First-principles data

formula, system, theory, result
the reactant complex of the gas-phase protolysis Zr(NH2)2F2 + NH3 → Zr(NH2)3F + HF, singlet, ωB97X-D3(BJ), Zr-F distance (bond that the reaction breaks) 1.95 Å; Zr-F Mayer bond order (bond that the reaction breaks) 0.84; H-N distance (bond that the reaction breaks) 1.02 Å; H-N Mayer bond order (bond that the reaction breaks) 0.97; Zr-N distance (bond that the reaction forms) 2.48 Å; Zr-N Mayer bond order (bond that the reaction forms) 0.26
protolysis reaction ZrF4(g) + (CH3)3CNH2(g) → Zr((CH3)3CNH)F3(g) + HF(g), -, ωB97X-D3(BJ), Zr-F distance (reacting bond in the first reactant) 1.90 Å; Zr-F Mayer bond order (reacting bond in the first reactant) 0.92; Hirshfeld charge on the Zr in the first reactant 1.06 e; H-N distance (reacting bond in the second reactant) 1.02 Å; H-N Mayer bond order (reacting bond in the second reactant) 0.99